Calculated properties

1. α-cristobalite germania, (001) in-plane biaxial strain of -1.2%: GGA-PBEsol strain normal to the (001) plane 0.572 %
2. Sn6PrLu in P4/mmm, no. 123, (001) in-plane biaxial strain of +1.6%: GGA-PBE strain normal to the (001) plane -1.892 %
3. tetragonal Nb5Ge3, (001) in-plane biaxial strain of -1%: r²SCAN strain normal to the (001) plane 0.818 %
4. Co5Ge2Si3 in P4/mmm, +2.25% biaxial strain in the (001) plane: GGA-PBEsol strain normal to the (001) plane -3.468 %
5. Ni3Pt3Fe2 in P4mm, no. 99, (001) in-plane biaxial strain of -2%: GGA-PBEsol strain normal to the (001) plane 2.619 %
6. Ba2TiSi2O8 in P4bm, +3% biaxial strain in the (001) plane: r²SCAN strain normal to the (001) plane -3.025 %
7. Zn5S4Se in I-4m2, -2.4% biaxial strain in the (001) plane: r²SCAN strain normal to the (001) plane 2.832 %
8. KNbO2S in P4mm, +1.5% biaxial strain in the (001) plane: GGA-PBE strain normal to the (001) plane -1.957 %
9. Hg2SSe in P-4m2, no. 115, (001) in-plane biaxial strain of +0.5%: GGA-PBE strain normal to the (001) plane -0.742 %
10. SnPbSi2Ge4 in I-4, +2% biaxial strain in the (001) plane: r²SCAN strain normal to the (001) plane -1.605 %
11. t-zirconium dioxide, (001) in-plane biaxial strain of +2.4%: GGA-PBE strain normal to the (001) plane -0.849 %
12. Ba2ZrPbO6 in P4/mmm, +1.5% biaxial strain in the (001) plane: GGA-PBE strain normal to the (001) plane -0.812 %
13. Hf2Ti3C2N3 in I4/mmm, no. 139, (001) in-plane biaxial strain of +0.8%: GGA-PBE strain normal to the (001) plane -0.319 %
14. AlLaSi in I41md, no. 109, (001) in-plane biaxial strain of -2.4%: LDA strain normal to the (001) plane 1.397 %
15. Mn2CsP2 in I4/mmm, no. 139, (001) in-plane biaxial strain of -1.6%: GGA-PBEsol strain normal to the (001) plane 1.244 %
16. Bi2PbMg in P4/mmm, no. 123, (001) in-plane biaxial strain of +2.4%: GGA-PBEsol strain normal to the (001) plane -2.754 %
17. Cd2Y2KCsN4 in I-42m, no. 121, (001) in-plane biaxial strain of +0.8%: GGA-PBEsol strain normal to the (001) plane -0.300 %
18. Ni2Fe in I4/mmm, no. 139, (001) in-plane biaxial strain of +0.8%: GGA-PBEsol strain normal to the (001) plane -0.871 %
19. Zn2MnLa in P4/mmm, no. 123, (001) in-plane biaxial strain of -2.25%: GGA-PBEsol strain normal to the (001) plane 2.292 %
20. HfZr3Au6In6 in I-42m, -1.6% biaxial strain in the (001) plane: GGA-PBE strain normal to the (001) plane 1.927 %
21. FeCuOTe in P4/nmm, no. 129, (001) in-plane biaxial strain of +2.4%: rev-vdW-DF2 strain normal to the (001) plane -1.406 %
22. HfNi2Si2 in I4/mmm, -1% biaxial strain in the (001) plane: GGA-PBEsol strain normal to the (001) plane 1.091 %
23. K2OsCl5Br in I4mm, -1.5% biaxial strain in the (001) plane: GGA-PBE strain normal to the (001) plane 1.568 %
24. Li4Ti2SiGeO10 in P-4m2, +3.6% biaxial strain in the (001) plane: GGA-PBEsol strain normal to the (001) plane -5.848 %
25. HfCo2Si2 in I4/mmm, no. 139, (001) in-plane biaxial strain of -1.6%: GGA-PBEsol strain normal to the (001) plane 1.218 %
26. SnPbAg2Te4 in I-4, no. 82, (001) in-plane biaxial strain of -0.8%: GGA-PBEsol strain normal to the (001) plane 1.157 %
27. TlInSe2 in I4/mcm, no. 140, (001) in-plane biaxial strain of +0.75%: LDA strain normal to the (001) plane -0.477 %
28. W3MoO12 in I4mm, +2.4% biaxial strain in the (001) plane: GGA-PBEsol strain normal to the (001) plane -1.734 %
29. FePdNiPt in P4/mmm, -1.2% biaxial strain in the (001) plane: GGA-PBEsol strain normal to the (001) plane 1.528 %
30. PbYPS in P4/mmm, no. 123, (001) in-plane biaxial strain of +1.2%: GGA-PBE strain normal to the (001) plane -0.311 %
31. Ti2HfN2O in I4mm, no. 107, (001) in-plane biaxial strain of -3%: LDA strain normal to the (001) plane 1.865 %
32. HfGeSi4N8 in I-4, no. 82, (001) in-plane biaxial strain of -1.5%: GGA-PBE strain normal to the (001) plane 2.275 %